Q: What does RPBE give for Si at the Σ5 (310)[001] symmetric tilt grain boundary in bcc Mo (one solute atom per 0.78 nm²) (remark: only its sign in r2SCAN was checked against measurements)?
A: The Rice-Wang strengthening energy per solute atom (positive = strengthening, negative = embrittling), solute left at its as-cleaved site is -0.93 eV.

Task: estimate the PBEsol result for Co at the Σ9 (111)/(-1-15)[1-10] asymmetric tilt grain boundary in fcc Cu (one solute atom per 1.00 nm²) (remark: only its sign in r2SCAN was checked against measurements).
Answer: Rice-Wang embrittlement energy per solute atom, signed negative for embrittlers and positive for cohesion enhancers, solute at its lowest-energy site on either fracture surface -0.04 eV

Task: estimate the PBEsol result for Th at the coherent interface of Ir(111) with Ru(0001) (one solute atom per 0.77 nm², matched at 1:1 surface cells, rotated by 0°, Ru strained by 0.5% and 0.5%) (remark: the same calculation in r2SCAN missed its lab check; an idealized interface, with no sites tried inside the Ru; the conductor would break within itself first).
Answer: Rice-Wang strengthening energy per solute atom (positive = strengthening, negative = embrittling), solute remaining on the Ir surface -4.20 eV

Task: estimate the PBEsol result for interstitial O at the (101̄2) twin boundary in TaN with the WC structure (0.69 nm² per solute atom) (remark: not checked against measurements).
Answer: Rice-Wang strengthening energy per solute atom (positive = strengthening, negative = embrittling), solute left at its as-cleaved site -2.09 eV

Q: What does RPBE give for Si on a Ni site at the Σ7 (321)[1̄11] symmetric tilt grain boundary of CsCl-structured NiAl (0.92 nm² per solute atom) (remark: not checked against measurements)?
A: The Rice-Wang strengthening energy per solute atom (positive = strengthening, negative = embrittling), solute left at its as-cleaved site is -0.42 eV.

Task: estimate the r2SCAN result for the O interstitial at the coincidence-lattice interface between C54 TiSi₂(001) and Ti-terminated TiN(111) (interfacial area of 1.38 nm² per solute, 7:19 surface-cell matching, rotated 4.2°, strains of -3.1% and -3.6% applied to TiN, a the shortest and c the longest lattice axis) (remark: this method missed its lab check; an idealized interface, with no sites tried inside the TiN; may not be fully relaxed; the host has moments that may be an artifact; the interface was relaxed in a higher electronic state; the conductor would break within itself first).
Answer: Rice-Wang strengthening energy per solute atom (positive = strengthening, negative = embrittling), solute remaining on the TiN surface -1.69 eV and W_sep(segregated) − W_sep(clean) per unit area, solute on the TiN fracture surface -0.20 J m-2

Task: estimate the r2SCAN result for H at the coincidence boundary between Ir (111) and Ti (0001) (areal solute density 1/1.02 nm⁻², commensurate 16:13 surface cells, θ = 13.9°, ε(Ti) = 2.7%, 2.7%) (remark: this method missed its lab check; an idealized interface, with no sites tried inside the Ti; the interface's composition is only metastable; a lower structure may exist; the conductor would break within itself first).
Answer: Rice-Wang strengthening energy per solute atom (positive = strengthening, negative = embrittling), solute remaining on the Ir surface 0.38 eV and solute-induced change in work of separation, with the solute on the Ir side after fracture 0.06 J m-2

Task: estimate the PBEsol result for Cl at the Rh(111)/TiN(111) coincidence interface with N-terminated TiN (A = 1.00 nm² per solute, coincidence lattice of 16:13 surface meshes, azimuthal rotation 13.9°, TiN strained by -0.4% and -0.4%) (remark: the same calculation in r2SCAN missed its lab check; an idealized interface, with no sites tried inside the TiN).
Answer: Rice-Wang strengthening energy per solute atom (positive = strengthening, negative = embrittling), solute remaining on the TiN surface -2.72 eV